Computed values

AlLu2Ni2 (Immm, orthorhombic), r2SCAN-relaxed structure, a < b < c by r²SCAN + SOC -> ballistic conductance per area (across the (001) plane) 0.513 ×10¹⁵ S/m², ballistic conductance per area (across the (100) plane) 0.663 ×10¹⁵ S/m², ballistic conductance per area (across the (010) plane) 0.344 ×10¹⁵ S/m², ballistic conductance per area (across the (110) plane) 0.585 ×10¹⁵ S/m², ballistic conductance per area (across the (101) plane) 0.675 ×10¹⁵ S/m², ballistic conductance per area (across the (011) plane) 0.406 ×10¹⁵ S/m²
YAuAl (Pnma), r2SCAN structure, axes b < a < c by DFT-PBEsol -> ballistic conductance per area (across the (111) plane) 0.474 ×10¹⁵ S/m²
Al4NiY (Cmcm, orthorhombic), r2SCAN-optimized geometry with lattice parameters a < c < b by LAK -> ballistic conductance per area (across the (111) plane) 0.525 ×10¹⁵ S/m²
CsCl-type OsSi by LAK (remark: not checked against measurements) -> ballistic conductance per area (across the (001) plane) 0.430 ×10¹⁵ S/m², ballistic conductance per area (across the (110) plane) 0.454 ×10¹⁵ S/m², ballistic conductance per area (across the (111) plane) 0.466 ×10¹⁵ S/m², ballistic conductance per area (mean over all planes) 0.452 ×10¹⁵ S/m²
D0a NbPt3, r2SCAN-optimized geometry with lattice parameters a < c < b by r²SCAN + SOC -> ballistic conductance per area (across the (111) plane) 0.447 ×10¹⁵ S/m²
Sr2Pd2Al (Fdd2), r2SCAN structure, axes c < a < b by r²SCAN + SOC -> ballistic conductance per area (across the (111) plane) 0.223 ×10¹⁵ S/m²
As2CaPd2 (I4/mmm, tetragonal), r2SCAN lattice parameters and atomic positions by DFT-r2SCAN -> ballistic conductance per area (across the (001) plane) 0.625 ×10¹⁵ S/m², ballistic conductance per area (across the (100) plane) 0.461 ×10¹⁵ S/m², ballistic conductance per area (across the (110) plane) 0.468 ×10¹⁵ S/m², ballistic conductance per area (across the (101) plane) 0.489 ×10¹⁵ S/m², ballistic conductance per area (across the (111) plane) 0.477 ×10¹⁵ S/m²
orthorhombic BaNi2P4, r2SCAN-relaxed structure, a < b < c by DFT-PBEsol -> ballistic conductance per area (across the (111) plane) 0.357 ×10¹⁵ S/m²
PtSn4 (Ccce, orthorhombic), at the r2SCAN equilibrium geometry, lattice constants ordered c < a < b by DFT-HSE06 -> ballistic conductance per area (across the (111) plane) 0.293 ×10¹⁵ S/m²
Zr5AgSb3 (P63/mcm), r2SCAN structure by DFT-HSE06 -> ballistic conductance per area (across the (0001) plane) 0.383 ×10¹⁵ S/m², ballistic conductance per area (across the (10-10) plane) 0.203 ×10¹⁵ S/m², ballistic conductance per area (across the (11-20) plane) 0.205 ×10¹⁵ S/m², ballistic conductance per area (across the (10-11) plane) 0.335 ×10¹⁵ S/m²
Hg2Pt (P4/mmm, tetragonal), r2SCAN lattice parameters and atomic positions by LAK (remark: the lattice has imaginary phonons at 295 K in one or more functionals) -> ballistic conductance per area (across the (001) plane) 0.578 ×10¹⁵ S/m², ballistic conductance per area (across the (100) plane) 0.533 ×10¹⁵ S/m², ballistic conductance per area (across the (110) plane) 0.651 ×10¹⁵ S/m², ballistic conductance per area (across the (101) plane) 0.523 ×10¹⁵ S/m², ballistic conductance per area (across the (111) plane) 0.497 ×10¹⁵ S/m²
TaPtTe5 (Cmcm), r2SCAN structure, axes a < b < c by DFT-HSE06 (remark: without dispersion, so weakly bound layers or chains may lie too far apart) -> ballistic conductance per area (across the (111) plane) 0.246 ×10¹⁵ S/m²